Calculated properties

vdW-DF-cx predicts that RbVBr6 (space group F-43m) (+1.5% uniaxial strain along [001]) has an E_strain of 0.220 meV/atom and a σ (uniaxial, tension positive) of 0.143 GPa.
EAM (force field) predicts that intermetallic TiPt₈ (space group I4/mmm, #139) (uniaxially strained by +0.5% along [001]) has an E_strain of 0.147 meV/atom and a σ (uniaxial, tension positive) of 0.591 GPa.